{"compound": "Si3N4 on the polar faces of GaN", "system": "Ga atom (bonded to 3 N at 1.95 to 1.99 Å and 1 Ga at 2.84 Å; 1.9 Å from the defect's centre; 6.0 Å into the GaN from the interface at the Ga face (0001) of GaN) at an N vacancy (charge 0; spin moment 1 μB; 6.0 Å into the GaN from the interface at the N face (000-1) of GaN) in a stack", "method": "PBEsol ΔSCF on HSE06 geometries", "remark": "atoms' shifts narrowly missed their lab check; one small model of the interface", "initial-state contribution to the Ga 2p core-level shift relative to the mean line position inside defect-free GaN [eV]": 0.31, "core-hole screening term in the gallium 2p photoemission shift from the mean line inside the GaN before the defect is introduced [eV]": -0.57}